Compound & Case & Functional & Remark & Result \\
\hline
CH$_2$N(a) → HCN(a) + H(a) on the (110) face of CsCl-prototype RuSi terminated by both Ru and Si & - & r²SCAN+rVV10//rev-vdW-DF2 & not checked against measurements & energy of reaction with all species adsorbed separately 1.23 eV \\
reaction Ni(tmeda)Cl2* → Ni(CH3N(CH3)CH2CHN(CH3)CH3)Cl2* + H* on Si-terminated NiSi2(111) & tmeda: tetramethylethylenediamine & optB88-vdW//rev-vdW-DF2 & this method puts whole depositions too far uphill & energy of reaction with all species adsorbed separately 0.71 eV \\
a-SiO$_2$ (4.1 OH/nm²) & reaction O-H* + Mo(C6H6)2 → O-Mo(C6H6)(C6H6·H)*, 1.45 nm² supercell & ωB97M-V//r²SCAN+rVV10 & not checked against measurements; a structure isn't fully relaxed; one patch of a glass that a learned potential made; the slab has a lower form & energy of the adsorbed products relative to the separated reactants, with surface annealing -0.94 eV \\
Nb(110) with 3.3 Cl per nm² on its terrace & etch step *NbO + *Cl → NbOCl(g) (the Nb is an adatom, and takes Cl from the terrace), 1.23 nm² cell & r²SCAN+rVV10 & not checked against measurements & reaction energy to the adsorbed products, before desorption 0.28 eV; reaction energy to the adsorbed product in its most stable configuration found -0.11 eV \\
AlCl3* → AlCl2* + Cl* on the Al-terminated Al3Ta(110) surface & - & RPBE//rev-vdW-DF2 & this method puts whole depositions too far uphill & energy of reaction with all species adsorbed separately 0.39 eV \\
amorphous Al2O3 with 7.2 OH per nm² & reaction O-[C3H9Si]* + AlMe3 → O-AlMe2* + [C3H9Si]Me (AlMe3 = trimethylaluminium) at a full inhibitor layer of (dimethylamino)trimethylsilane (bound by SiMe3(NMe2) + H* → SiC3H9* + C2H7N; 2.7 per nm²), less one molecule per cell,, 1.11 nm² cell & optB88-vdW//r²SCAN+rVV10 & not checked against measurements; one patch of a glass that a learned potential made; the slab has a lower form & reaction energy before product desorption, relative to the separated reactants -1.13 eV; overall reaction energy, separated reactants to separated products -0.30 eV \\
HfO$_2$($\bar{1}$11) (monoclinic phase, bare surface) & ligand transfer O* + CCl4 → O-CCl3* + Cl*, which hands Cl to a top Hf atom (originally bonded to 6 O), 1.31 nm² surface cell & HSE06-D3(BJ)//r²SCAN+rVV10 & not checked against measurements; the ligand ends on another atom & reaction energy relative to the separated reactants -3.34 eV \\
loss of one H atom from adsorbed SiH$_2$N(CH$_3$)$_2$ to the surface, forming SiHN(CH$_3$)$_2$* and H*, on Si-terminated TiSi$_2$ (C54) (111) & - & RPBE//rev-vdW-DF2 & not checked against measurements & energy of reaction with all species adsorbed separately -0.01 eV \\
the reaction SiBr2Cl* → SiBr2* + Cl* on Si-terminated Mo5Si3(110) & - & RPBE//rev-vdW-DF2 & not checked against measurements & energy of reaction with all species adsorbed separately -0.84 eV \\
surface reaction NH$_2$NH_ads → NHNH_ads + H_ads on TiN(100), N/Ti termination & - & RPBE//rev-vdW-DF2 & not checked against measurements & energy of reaction with all species adsorbed separately 0.51 eV \\
the reaction Ti(N(CH3)2)2Cl2* + H* → Ti(N(CH3)2)Cl2* + HN(CH3)2* on Al-terminated Al3Ti(110) & - & r²SCAN+rVV10//rev-vdW-DF2 & this method puts whole depositions too far uphill & energy of reaction with all species adsorbed separately -0.02 eV \\
reaction CHC* → CH* + C* on Al/Sc-terminated Al3Sc(111) precovered with 13.8 Al per nm² & surface cell area 1.16 nm² & r²SCAN+rVV10//rev-vdW-DF2 & not checked against measurements & energy of reaction with all species adsorbed separately -1.10 eV \\
reaction Mo((CH3)3CN)2(HN(CH3)2)(N(CH3)2)N* → Mo((CH3)3CN)2(N(CH3)2)N* + HN(CH3)2* on Mo/N-terminated β-Mo2N(001) & - & RPBE//rev-vdW-DF2 & this method puts whole depositions too far uphill; the program warned about an electronic state & energy of reaction with all species adsorbed separately -1.66 eV \\
dissociation of adsorbed BF into B* and F* on Mo(321) at a B precoverage of 23.4 nm⁻² & surface cell area 1.11 nm² & RPBE//rev-vdW-DF2 & not checked against measurements; the surface itself rearranges; the layer rearranges into a lower form than its reference; the layer has a lower arrangement that the search missed & energy of reaction with all species adsorbed separately 0.55 eV \\
SiCl$_3$(ads) → SiCl$_2$(ads) + Cl(ads) on the Rh(111) surface & - & rev-vdW-DF2 & not checked against measurements & energy of reaction with all species adsorbed separately -0.71 eV \\
CHNC(CH3)NC* → CNC(CH3)NC* + H* on Ni(111) & - & RPBE//rev-vdW-DF2 & not checked against measurements & energy of reaction with all species adsorbed separately -0.85 eV \\
surface reaction CH$_3$CH(CH$_3$)NCCHN_ads → CH$_3$C(CH$_3$)NCCHN_ads + H_ads on CoSi(100), Co/Si termination & - & optB88-vdW//rev-vdW-DF2 & not checked against measurements & energy of reaction with all species adsorbed separately 0.61 eV \\
clean Cu(111) surface & reaction RuCp2 → Ru(C5H5)* + C5H5* (RuCp2 = bis(cyclopentadienyl)ruthenium), 0.88 nm² supercell & rev-vdW-DF2//r²SCAN+rVV10 & not checked against measurements & reaction energy before product desorption, relative to the separated reactants -0.12 eV \\
reaction SiFN(CH$_3$)$_2$* → N(CH$_3$)$_2$* + SiF* on Si-terminated PtSi(011) (axes b < a < c) & - & r²SCAN+rVV10//rev-vdW-DF2 & not checked against measurements & energy of reaction with all species adsorbed separately 0.09 eV \\
otherwise H-covered 4H-SiC(0001) & reaction BH2* → BH* + H* (decomposition of an adsorbed fragment; the group's H moves to a surface Si atom that is two bonds from its site) at two neighbouring top atoms (Si-BH2 and bare Si), 0.98 nm² surface cell & HSE06-D3(BJ)//r²SCAN+rVV10 & not checked against measurements & reaction energy, E(products) − E(reactants) 0.42 eV \\
reaction B2* → 2 B* on Al-terminated γ-TiAl(110) & - & optB88-vdW//rev-vdW-DF2 & not checked against measurements & energy of reaction with all species adsorbed separately 0.87 eV \\
amorphous SiBCN network in which 8% of the atoms are hydrogen (simulation cell Si$_{28}$B$_{24}$N$_{54}$C$_8$H$_{10}$) & reaction B-C + HF → B-F + H-C of one molecule with one B-C bond, attack on B (linked to 2 N, 1 C) with C leaving (linked to 2 B, 2 Si, at 108°/113°/114° to the breaking bond), for one representative linkage of 1.57 Å & PBE0-D3(BJ) on r²SCAN+rVV10 geometries & the same calculation in r2SCAN+rVV10 missed its lab check on reaction energies; the glass is a bond-switching model; this glass's gap and easiest reactions may be those of defects; the molecule splits at another bond first & overall reaction energy from the free gas molecule and guest-free glass to the product (negative if downhill) -0.98 eV \\
Cu2O(100) with 5.6 bridging OH per nm² (a model of copper's native oxide) & reaction C3H9OSi* + H2 → C3H10OSi + H* at a full inhibitor layer of (dimethylamino)trimethylsilane (bound by SiMe3(NMe2) + H* → SiC3H9* + C2H7N; 2.8 per nm²), 1.43 nm² cell & r²SCAN+rVV10 & this method missed its lab check on layers' densities and losses; the gaseous product is hardly bound there & reaction energy before product desorption, relative to the separated reactants 0.66 eV \\
H$_2$(ads) → 2 H(ads) on mixed-terminated (Si/Ti) Ti$_5$Si$_3$(0001) & - & rev-vdW-DF2 & not checked against measurements; the program warned about an electronic state & energy of reaction with all species adsorbed separately -2.30 eV \\